- bare (110) face of RuAl, surface Ru atom (bonded to H, 6 Al and 4 Ru, and to C of the adsorbate; level with the adsorbate-free surface's top heavy atom) beside reacted HfCp(NMe2)3 (split into C11H22HfN3 (on Al and Ru) and H (on Ru)), surface coverage 1.00 nm⁻²: r²SCAN+rVV10 (remark: other products may be lower) Ru-H bond distance 1.97 Å, smallest bond length d(Ru–Al) 2.56 Å, length of the longest ruthenium–aluminum bond 2.65 Å, shortest Ru–Ru bond 2.96 Å, max. Ru-Ru bond distance 3.02 Å, length of the Ru-C bond to the adsorbed species 2.44 Å
- adsorbate-free Ru (0001) facet, surface Ru atom (bonded to H and 9 Ru, and to Al of the adsorbate; level with the adsorbate-free surface's top heavy atom) beside reacted AlHMe2 (split into CH4Al (on Ru) and CH3 (on Ru)), surface coverage 0.99 nm⁻²: r²SCAN+rVV10 (remark: other products may be lower) Ru-H bond distance 1.67 Å, shortest Ru–Ru bond 2.61 Å, max. Ru-Ru bond distance 2.81 Å, length of the Ru-Al bond to the adsorbed species 2.51 Å